Within DFT-PBE, a C(i)^{×} center in AsCoLi [P4/nmm] (24-atom cell, from the pure elements) (remark: doubtful: it includes the strain energy of another functional's geometry) is found to have a ΔE_f of 2.22 eV. A neutral W-on-Mo antisite in WMoN2 [P-6m2] (36-atom cell, from the pure elements) was studied in DFT-PBEsol, where its ΔE_f equals 0.51 eV.